First-principles data

Within TASK on r²SCAN geometries, SnO2 (P42/mnm) with a substitutional sulfur concentration of 1.7×10²¹ cm⁻³ (3.12% of the oxygen positions) (periodic array of neutral dopants, at the undoped r2SCAN lattice, site symmetry m, no spin-orbit coupling) (remark: not checked against measurements; another form is close in energy, and other methods may prefer it; the valence band edge is ill-defined) is found to have a theoretical mean energy of the impurity band in the gap (above the valence band edge) of 0.40 eV, a theoretical bottom of the impurity band in the gap (above the valence band edge) of 0.37 eV, a theoretical top of the impurity band in the gap (above the valence band edge) of 0.44 eV, a filling of the impurity band in the gap of 100 %, a share on S of the impurity band in the gap of 47 % and a share on S's neighbors of the impurity band in the gap of 3 %.

1.0×10²¹ cm⁻³ Sn-doped SiC (polytype 4H, P63mc, C-site dopant fraction 2.08%) (neutral impurity under periodic boundary conditions, hexagonal-layer site surrounded by 4 Si, site-symmetry group 3m, cell held at the undoped r2SCAN lattice, without spin-orbit coupling) was studied in TASK on r²SCAN geometries (remark: not checked against measurements; another form is close in energy, and other methods may prefer it; the valence band edge is ill-defined), where its theoretical mean energy of the impurity band in the gap (above the valence band edge) equals 0.70 eV, its theoretical bottom of the impurity band in the gap (above the valence band edge) equals 0.52 eV, its theoretical top of the impurity band in the gap (above the valence band edge) equals 0.86 eV, its filling of the impurity band in the gap equals 100 %, its share on Sn of the impurity band in the gap equals 33 % and its share on Sn's neighbors of the impurity band in the gap equals 19 %.

N-doped SiGe (F-43m, 7.3×10²⁰ cm⁻³, 3.12% of Si sites substituted) (periodically doped ordered alloy, neutral impurities, r2SCAN cell parameters from before doping, excluding SOC) was studied in r2SCAN (remark: not checked against measurements), where its theoretical mean energy of the impurity band in the gap (above the valence band edge) equals 0.43 eV, its theoretical bottom of the impurity band in the gap (above the valence band edge) equals 0.00 eV, its theoretical top of the impurity band in the gap (above the valence band edge) equals 0.57 eV, its filling of the impurity band in the gap equals 50 %, its share on N of the impurity band in the gap equals 13 % and its share on N's neighbors of the impurity band in the gap equals 35 %.

Within TASK on r²SCAN geometries, SnO2 (P42/mnm) with a substitutional sulfur concentration of 1.1×10²¹ cm⁻³ (2.08% of the oxygen positions) (periodic array of neutral dopants, at the undoped r2SCAN lattice, site symmetry m, no spin-orbit coupling) (remark: not checked against measurements; another form is close in energy, and other methods may prefer it; the valence band edge is ill-defined) is found to have a theoretical mean energy of the impurity band in the gap (above the valence band edge) of 0.36 eV, a theoretical bottom of the impurity band in the gap (above the valence band edge) of 0.33 eV, a theoretical top of the impurity band in the gap (above the valence band edge) of 0.39 eV, a filling of the impurity band in the gap of 100 %, a share on S of the impurity band in the gap of 46 % and a share on S's neighbors of the impurity band in the gap of 3 %.

GaAs (F-43m) with C on 3.12% of the Ga sites (6.9×10²⁰ cm⁻³) (periodic array of neutral dopants, at the undoped r2SCAN lattice, no spin-orbit coupling) was studied in HSE06 on r²SCAN geometries (remark: not checked against measurements; its carriers are neither clearly free nor bound), where its theoretical mean energy of the impurity band in the gap (above the valence band edge) equals 1.18 eV, its theoretical bottom of the impurity band in the gap (above the valence band edge) equals 0.54 eV, its theoretical top of the impurity band in the gap (above the valence band edge) equals 1.32 eV, its filling of the impurity band in the gap equals 50 %, its share on C of the impurity band in the gap equals 15 % and its share on C's neighbors of the impurity band in the gap equals 26 %.

Within LAK on r²SCAN geometries, 4H-SiC:Te (P63mc, 1.56% of Si sites, [Te] = 7.6×10²⁰ cm⁻³) (neutral impurity under periodic boundary conditions, hexagonal-layer site surrounded by 4 C, site-symmetry group 3m, cell held at the undoped r2SCAN lattice, without spin-orbit coupling) (remark: not checked against measurements; another form is close in energy, and other methods may prefer it) is found to have a theoretical mean energy of the impurity band in the gap (above the valence band edge) of 2.03 eV, a theoretical bottom of the impurity band in the gap (above the valence band edge) of 1.78 eV, a theoretical top of the impurity band in the gap (above the valence band edge) of 2.11 eV, a filling of the impurity band in the gap of 100 %, a share on Te of the impurity band in the gap of 33 % and a share on Te's neighbors of the impurity band in the gap of 32 %.

Within r2SCAN, heavily germanium-doped 3C-SiC (F-43m, doping concentration 1.8×10²¹ cm⁻³, 3.7% C-site substitution) (periodic dopants in the neutral charge state, lattice vectors of the r2SCAN-relaxed undoped host, spin-orbit effects omitted) (remark: not checked against measurements; the valence band edge is ill-defined) is found to have a theoretical mean energy of the impurity band in the gap (above the valence band edge) of 0.46 eV, a theoretical bottom of the impurity band in the gap (above the valence band edge) of 0.07 eV, a theoretical top of the impurity band in the gap (above the valence band edge) of 0.80 eV, a filling of the impurity band in the gap of 100 %, a share on Ge of the impurity band in the gap of 27 % and a share on Ge's neighbors of the impurity band in the gap of 19 %.

Within r²SCAN on r²SCAN+rVV10 geometries, 2H-MoTe2 (P63/mmc) with P on 6.25% of the Te sites (1.6×10²¹ cm⁻³) (bulk layered crystal, periodic array of neutral dopants, at the undoped r2SCAN+rVV10 lattice, no spin-orbit coupling) (remark: not checked against measurements; its carriers are neither clearly free nor bound; the valence band edge is ill-defined) is found to have a theoretical mean energy of the impurity band in the gap (above the valence band edge) of 0.13 eV, a theoretical bottom of the impurity band in the gap (above the valence band edge) of -0.22 eV, a theoretical top of the impurity band in the gap (above the valence band edge) of 0.61 eV, a filling of the impurity band in the gap of 50 %, a share on P of the impurity band in the gap of 14 % and a share on P's neighbors of the impurity band in the gap of 45 %.